First-principles data

rVV10 run on potassium metaniobate [Pm], point defect Zr_K, 1 in 6 (remark: doubtful: it includes the strain energy of another functional's geometry) finished: substitutional energy = 0.39 eV
PBEsol+D3(BJ) run on Cu2ZnSnSe4 [I-42m], Ge substituting for Se, 25% Ge finished: calculated HOMO-LUMO gap = 0.000 eV
HISS run on half-Heusler LiGaSi (110), 4.1 Å film finished: electron affinity = 3.26 eV
r²SCAN run on LaAu₉Zn₃ [P1̄] finished: unit cell dimension a = 5.357 angstrom, b lattice parameter = 6.914 angstrom, unit cell dimension c = 7.238 angstrom
PBEsol+DMFT run on MoCuAl₄ [P4/mmm] finished: maximum PM-phase persistent d-shell moment = 0.259 μB, largest instantaneous d-shell magnetic moment = 1.803 μB
PBEsol run on PdNiAuIn₂ (112̄0) [P3m1], 8.8 Å film finished: D(E) averaged from about 0.2 eV below to about 0.2 eV above EF = 0.479 states/eV per atom
r²SCAN+D3(BJ) run on indium orthoarsenate [Cmcm], neutral point defect V_O (3-fold site), 36-atom cell, from the pure elements (remark: doubtful: it includes the strain energy of another functional's geometry) finished: formation enthalpy = 3.35 eV
SevenNet-l3i5 (machine-learned potential) run on MgSnGeO₃ [Cm] (remark: doubtful: it relaxed to a cell whose proportions differ from the given one's by over 8%) finished: highest Γ-point phonon frequency of the simulation cell = 556.4 cm^-1
PBEsol run on Mg2YAg, (110) film, about 7 Å thick, with Cd for the outermost Mg finished: D(E) averaged from about 0.2 eV below to about 0.2 eV above EF = 0.795 states/eV per atom
PBEsol run on TiTaIr₂Co₄ [Pmm2], neutral point defect Ta_Ir (next to 6 Co, 2 Ir, 2 Ta and 2 Ti), 32-atom cell finished: D(E) averaged from about 0.4 eV below to about 0.4 eV above EF = 0.956 states/eV per atom
PBEsol run on zinc tin trioxide (010) [Pnc2], 11.7 Å film finished: electron affinity = 5.12 eV
PBEsol run on Mn₃FeP₂ [Pm], point defect Cu_Fe, 1 in 4 (remark: doubtful: it relaxed to a cell whose proportions differ from the given one's by over 8%) finished: D(E) averaged from about 0.4 eV below to about 0.4 eV above EF = 0.864 states/eV per atom, net magnetic moment of the simulation cell (spin only) = 0.094 μB, highest spin moment of any atom = 2.547 μB
r²SCAN run on γ′-TaCo₃, point defect Mo_Ta, 1 in 8 finished: D(E) averaged from about 0.4 eV below to about 0.4 eV above EF = 0.789 states/eV per atom
PBEsol run on La₄Ag₃Sn [I4/mmm] finished: D(E) averaged from about 0.2 eV below to about 0.2 eV above EF = 1.145 states/eV per atom, Voigt–Reuss–Hill shear modulus = 13.06 GPa, polycrystalline Young's modulus (Hill) = 36.42 GPa, elastic stiffness coefficient c11 = 84.94 GPa, elastic stiffness coefficient c12 = 35.97 GPa, elastic stiffness coefficient c13 = 54.04 GPa
PBEsol run on Cd2Hg2SeTe3 [Cm] finished: mean atomic volume = 33.0 Å³ per atom
r²SCAN run on Cd₂Hg₄SeS₅ [P1] finished: mean atomic volume = 26.5 Å³ per atom